Computed values

r2SCAN molecular dynamics gives the recoil ejection of TiO from the surface of initially clean TiN(100) in which N is replaced by 2 O, 5.6 per square nanometre (kick along the outward normal to the group TiO as a whole with ligands that it shared with its neighbours, which has 1 Ti-N, 3 Ti-O and 1 O-Ti bonds to the surface and whose Ti is outermost, 0.71 nm² cell at 0 K, one trajectory after a recoil of 13.4 eV) a mag. moment on the TiO (atomic spheres, 92.98 fs) of 1.00 μB and a mag. moment on the TiO (atomic spheres, 124.52 fs) of 1.07 μB.